Mg$_2$CdSc$_6$Hg$_3$ (Cmmm), in the Mg$_2$CdSc$_6$Zn$_3$ lattice | PET-OMat-S (machine-learned potential) | lowest optical-branch frequency at the BZ center (negative for an imaginary mode) 53.37 1/cm
W$_3$Fe (Fm-3m) | r2SCAN meta-GGA (remark: not the ground state) | lowest optical-branch frequency at the BZ center (negative for an imaginary mode) 153.3 1/cm
SbAlSe3 (R3m) | DFT-LDA | lowest optical-branch frequency at the BZ center (negative for an imaginary mode) 58.40 1/cm
HfZrTa$_2$Si$_2$ (Cm) | DFT (PBEsol) | lowest optical-branch frequency at the BZ center (negative for an imaginary mode) 108.3 1/cm | electron-phonon coupling parameter 0.366 | electronic mean free path at T = 300 K 5.593 nm
RbKAlF$_5$ (Pmmm) | SevenNet-0 (machine-learned potential) | lowest optical-branch frequency at the BZ center (negative for an imaginary mode) 72.72 1/cm
TaVNi6 (Cmmm), +2% uniaxial strain along [100] | DFT (PBEsol) | lowest optical-branch frequency at the BZ center (negative for an imaginary mode) 111.3 1/cm
TaRuGe (P-6m2) | r2SCAN meta-GGA | lowest optical-branch frequency at the BZ center (negative for an imaginary mode) 115.4 1/cm | ρ$_{ph}$(300 K) in the ab plane 33.32 μΩ-cm | e-ph resistivity at 300 K (I ∥ c) 23.25 μΩ-cm | electron-phonon coupling parameter 0.774 | electronic mean free path at T = 300 K 4.056 nm
Ca$_3$GaN (Pm-3m) | DFT (PBEsol) | lowest optical-branch frequency at the BZ center (negative for an imaginary mode) 106.0 1/cm | electronic mean free path at T = 300 K 4.195 nm